Calculated properties

formula, space group, theory, elastic shear modulus [GPa], Young modulus [GPa]
SrBeGe, P4/nmm, r2SCAN, 38, 89
OsSeS, Pca21, r2SCAN, 132.1, 321